Computed values

rMS-RPBEl predicts that V2W2BC3 (space group Cm, monoclinic) has a density of states within about 0.4 eV of the Fermi level of 0.480 states/eV per atom.
BLYP predicts that a Va_Al× center in Ca2RhAl3 (space group R-3m, rhombohedral) (cell size N_atoms = 24) has a density of states within about 0.4 eV of the Fermi level of 0.548 states/eV per atom.
r2SCAN meta-GGA predicts that a Cd_Sb center (4-fold site) in Sr2Pd4PSb3 (space group P-4m2, tetragonal) (1/12 substitution) has a density of states within about 0.4 eV of the Fermi level of 0.465 states/eV per atom.
DFT (PBEsol) predicts that a Ni_Ru center in Nb5Mn4Ru (space group P4/mmm, tetragonal) (1/4 substitution) has a density of states within about 0.4 eV of the Fermi level of 0.686 states/eV per atom, a spin polarisation near the Fermi level of -0.05 %, a net spin moment of the cell of 0.181 μB and a largest spin moment on one atom of 0.073 μB.
HISS gives an Al_Si center (5-fold site) in Ca2Pd4SnSi3 (space group P-4m2, tetragonal) (1/12 substitution) a density of states within about 0.4 eV of the Fermi level of 0.362 states/eV per atom.
r²SCAN+SOC gives a Pt_Cu× center (site 1 of 2) in PtCu6Zn (space group P4/mmm, tetragonal) (cell size N_atoms = 32) a density of states within about 0.4 eV of the Fermi level of 0.292 states/eV per atom.
vdW-DF-cx predicts that a neutral Au vacancy (5-fold site) in La2IrAu3Ga4 (space group P-4m2) (30-atom cell) has a density of states within about 0.4 eV of the Fermi level of 0.616 states/eV per atom.
optB88-vdW gives a Va_Ti× center in Ti2Pt9In (space group P4/mmm, tetragonal) (cell size N_atoms = 24) a density of states within about 0.4 eV of the Fermi level of 0.656 states/eV per atom.
BEEF-vdW gives YGaAl2 (space group P4/mmm, tetragonal) a density of states within about 0.4 eV of the Fermi level of 0.343 states/eV per atom.
r2SCAN meta-GGA gives a Ge_Al center (site 1 of 3) in Rh6NiAl5 (space group Cmmm, orthorhombic) (1/15 substitution) a density of states within about 0.4 eV of the Fermi level of 0.346 states/eV per atom, a spin polarisation near the Fermi level of -40.47 %, a net spin moment of the cell of 4.173 μB and a largest spin moment on one atom of 1.000 μB.
DFT (PBEsol) gives a Zn_In center (site 1 of 3) in In6GaSb7 (space group C2/m, monoclinic) (1/18 substitution) a density of states within about 0.4 eV of the Fermi level of 0.572 states/eV per atom.
r²SCAN+D3(BJ) predicts that Ge substituting for Ta (13-fold site) in Ta2Se (space group P4/nmm) (12.5% Ge) has a density of states within about 0.4 eV of the Fermi level of 0.488 states/eV per atom.